Computed values

thermal ALD of MoSi2 on Mo/Si-terminated tetragonal MoSi2(110) from MoI4, then SiH4, then H2, doses: 10 Pa for 2 s then 100 Pa for 10 s then 100 Pa for 10 s, with 5 s purges by a mean-field microkinetic model on RPBE//rev-vdW-DF2 (worse than guessing on published processes) (remark: this model missed its lab check; growth from the precursor alone may be false; some by-products' volatility is assumed; self-limited growth) => net Mo growth per cycle (300 °C) 3.8 atoms/nm², net Si growth per cycle (300 °C) 7.5 atoms/nm²